r²SCAN+rVV10, harmonic run on Nb2O5 (C2/m) finished: lowest optical phonon at Γ (negative if imaginary) by r2SCAN = 123 cm⁻¹, highest phonon at Γ without the LO shift by r2SCAN = 866 cm⁻¹, lowest phonon among the waves that double the cell (negative if imaginary) by r2SCAN = 44 cm⁻¹, most imaginary phonon (negative, or 0 if there is none) by r2SCAN = 0 cm⁻¹, top of the phonon spectrum by r2SCAN = 984 cm⁻¹, mean phonon frequency by r2SCAN = 386 cm⁻¹ [lab value: highest zone-centre phonon 995 cm⁻¹ (N, 298 K)]
r²SCAN+rVV10 run on RbYCdTe3 (Cmcm) finished: density = 5.27 g/cm³, cohesive energy = 3.61 eV/atom
r²SCAN+U run on BaSr3NiO5 (R3m) finished: density = 5.63 g/cm³
r²SCAN run on Mn2RuO4 (P4_1) finished: largest atomic moment = 3.80 μB, magnetisation = 0.00 T, lead of parallel spins over the best other order = -29 meV per magnetic atom
r²SCAN run on VCoGe (Pnma), no spin finished: bulk modulus = 209 GPa
r²SCAN run on Nb2Co3Ga2 (R3m) finished: density = 8.51 g/cm³, energy above competing phases = 65 meV/atom, cohesive energy = 4.97 eV/atom, states at Fermi level = 0.48 per eV per atom
HSE06 run on ordered Na0.4Li0.6N3 (C2/m) finished: calculated band gap = 5.2 eV
HSEsol run on Cs2CaCl4 (I4/mmm) finished: calculated band gap = 6.4 eV
optB86b-vdW run on SnO (P2_1/c) finished: net moment = 0.0 μB per atom
r²SCAN run on ScRu2Pd2Al3 (R3m) finished: shear modulus = 82 GPa, Young's modulus = 213 GPa
r²SCAN run on LaYbAl4 (F-43m) finished: bulk modulus = 69 GPa
r²SCAN+rVV10 run on Cr2OBr2 (Fddd) finished: energy of formation = -1.3 eV per atom
r²SCAN run on Li2CuAu3Sn2 (P3m1) finished: density = 10.45 g/cm³, energy above competing phases = 24 meV/atom, cohesive energy = 3.29 eV/atom, states at Fermi level = 0.22 per eV per atom
r²SCAN+U run on ScCrV2O6 (P1) finished: net moment = 0.0 μB per atom
r²SCAN run on KTaO3 (Fd-3m) finished: density = 6.02 g/cm³, energy above competing phases = 47 meV/atom, cohesive energy = 6.35 eV/atom [lab value: KTaO3 (cubic, Pm-3m): density 7.015 g/cm³ (single crystal)]
r²SCAN+rVV10 run on Na3PS4 (I-42m) finished: net moment = 0.0 μB per atom